Calculated properties

* ordered Hf0.25Zr0.75N (C2/m), -2% axial strain in the [100] direction: DFT (PBE) cell volume per atom 11.9 Å³/atom
* ReSeTe (P-3m1): PBE+D3(BJ) density ρ 10.21 g/cm^3, mean NN distance 2.582 angstrom, lattice constant a 3.318 angstrom, average nearest-neighbor distance at the 6-coordinate Re site 2.626 angstrom